Computed values

Within DFT-HSE06, Cs2LiAgCl4 in I-42d, #122 is found to have a calculated least direct gap of 5.05 eV.
HgIn2SiTe4 in I-42m, #121 was studied in DFT-HSE06, where its net moment equals 0.0 μB per atom.
Within r²SCAN, static, by perturbation theory, half-Heusler LiMgP is found to have a powder's static d of 7.55 pm/V and a largest static d for like polarisations of 10.32 pm/V.
Within DFT-r2SCAN, KFeO2 in I-42d, #122 is found to have a density of 3.38 g/cm³, an energy above competing phases of -67 meV/atom and a cohesive energy of 4.60 eV/atom.
Within DFT-r2SCAN, SrCuTeF in P4/nmm, #129 is found to have a net moment of 0.0 μB per atom.
Within DFT-r2SCAN, ordered Na0.5Li0.5CuO in Imm2, #44 is found to have a density of 3.88 g/cm³ and a cohesive energy of 3.84 eV/atom.
MoBe2B in R-3m, #166 was studied in DFT-PBE, where its volume equals 9 Å³ per atom.
Within r²SCAN+rVV10, Y2ICl5 in Amm2 is found to have a net moment of 0.0 μB per atom.
Within DFT-r2SCAN, LiRuRhSb in P4/nmm, #129 is found to have an energy of formation of -0.4 eV per atom.
Within DFT-r2SCAN, Co(OH)F in Pmn21, #31 is found to have a largest atomic moment of 2.55 μB, a magnetisation of 0.00 T and a lead of parallel spins over the best other order of -38 meV per magnetic atom.
cubic perovskite LaScO3 in Pm-3m was studied in DFT-PBE, where its energy of formation equals -3.3 eV per atom.
Li4Cu4O5 in I4mm, #107 was studied in DFT-r2SCAN, where its volume equals 10 Å³ per atom.
Within DFT-PBE, BaCu2TiS4 in Pma2, #28 is found to have an energy of formation of -1.2 eV per atom.
KNaPb2Se3 in Cc, #9 was studied in r²SCAN+rVV10, where its net moment equals 0.0 μB per atom.
Within DFT-r2SCAN, Hf2Re3Ir in P63/mmc is found to have an energy of formation of -0.6 eV per atom.
Within DFT-PBE, ordered Zr0.5Ti0.5B2 in P6/mmm, #191 is found to have a bulk modulus of 244 GPa.